DFT results

orthorhombic Au2 Cu1 Hf1 Sc2 Zn3 (Amm2) by r2SCAN (remark: metallic, and in good metals electrons carry most of the heat) → ratio of bulk modulus to shear modulus 3.08, speed of sound (longitudinal) 4.14 km s⁻¹, shear sound velocity 1.97 km s⁻¹, average elastic wave velocity v_m 2.22 km s⁻¹, Debye temperature 255 K, κ_L,min 0.67 W/(m K)
monoclinic N5 P1 Pa2 (C2/c) by r2SCAN → average Bader volume of Pa 16.5 Å3, average Bader volume of P 3.5 Å3, average Bader volume of N 14.5 Å3
La3Ta2As2N4 (I4/mmm) by r2SCAN → visible light transmittance of a 10 nm film 33 %, energy width ΔE of the hyperbolic window 0.36 eV, mean interband ε″ (800–2500 nm) 2.6
PdSe2 (Pbcn) by r2SCAN → absorption cross section per particle volume (C_abs/V) for a small sphere immersed in water, 400 to 700 nm 25 μm²/μm³, absorption cross section per particle volume (C_abs/V) for a small sphere immersed in water, 700 to 1350 nm 6.3 μm²/μm³
orthorhombic YCo2Si4 (yttrium cobalt silicide) (Pnma) by r2SCAN → ε_2^inter(3 eV) 17, ε_2^inter(5 eV) 13
monoclinic ZrNi4Al2 intermetallic (P21/m) by r2SCAN → volume 13.1 Å³/atom
SrPtP (P213) by r2SCAN (remark: metallic, and in good metals electrons carry most of the heat) → ratio of bulk modulus to shear modulus 2.74, speed of sound (longitudinal) 4.20 km s⁻¹, shear sound velocity 2.08 km s⁻¹, average elastic wave velocity v_m 2.34 km s⁻¹, Debye temperature 249 K, κ_L,min 0.60 W/(m K)
triclinic CsSn2VF8 (cesium tin vanadium fluoride) (P-1) by HSE06 → computed bandgap energy 3.41 eV
monoclinic Tl2Ag2HfTe4 (thallium silver hafnium telluride) (C2/m) by r2SCAN+rVV10 → volume 29.1 Å³/atom
tetragonal RuCuSn4 intermetallic (I4/mcm), ruthenium-99 Mössbauer spectra by r2SCAN → Ru isomer shift relative to Ru metal -0.62 mm/s, e²qQ for Ru 0.10 mm/s, EFG V_zz (Ru) 1.33 ×10²¹ V/m², quadrupole asymmetry parameter for ruthenium 0.00
monoclinic Ca3AgIn3 intermetallic (C2/m) by r2SCAN → number of electrons in occupied 4d states per Ag atom 9.8, E_F-referenced center of mass of the occupied Ag 4d partial DOS -5.16 eV, number of electrons in occupied 5s states per In atom 1.5, E_F-referenced center of mass of the occupied In 5s partial DOS -5.35 eV, number of electrons in occupied 5p states per In atom 2.8, E_F-referenced center of mass of the occupied In 5p partial DOS -1.72 eV
orthorhombic MgPdZn2 intermetallic (Pmmn) by r2SCAN → EFG V_zz (Mg) 0.89 ×10²¹ V/m², quadrupole asymmetry parameter for magnesium 0.12, absolute value of the nuclear quadrupole coupling constant of magnesium 4.26 MHz, max. NQR freq. (Mg) 1.27 MHz, EFG V_zz (Pd) -2.96 ×10²¹ V/m², quadrupole asymmetry parameter for palladium 0.73
monoclinic C7H8N2OS (P21/c) by r2SCAN+rVV10 → average Bader volume of C 9.4 Å3, average Bader volume of H 5.7 Å3, average Bader volume of O 15.8 Å3, average Bader volume of N 14.7 Å3, average Bader volume of S 24.3 Å3
CaPdIn2 (Cmcm) by r2SCAN → average Bader volume of Ca 14.6 Å3, average Bader volume of Pd 24.6 Å3, average Bader volume of In 25.9 Å3
orthorhombic NaMnVO4 (sodium manganese vanadium oxide) (Pnma) by r2SCAN+U shifted to the HSE06 gap → photon energy at which the direct absorption coefficient reaches 1 μm⁻¹ 3.60 eV, computed absorption onset energy minus bandgap 0.03 eV, photon energy at which the direct absorption coefficient reaches 10 μm⁻¹ 3.65 eV, α at 589 nm (direct transitions only) 0.00 per μm, theoretical maximum power conversion efficiency of a 0.5 μm thick solar cell from direct absorption 0.9 %
Y3Mg3Rh2Zn (P-62m) by r2SCAN → unscreened Drude plasma energy 3.56 eV, minimum principal-axis bare plasma energy ħω_p,min 2.80 eV, lowest-energy plasmon 12.37 eV, plasmonic figure of merit −ε′/ε″ at 633 nm 0.27, total solar absorptance of an opaque surface 35 %, visible light transmittance of a 10 nm film 23 %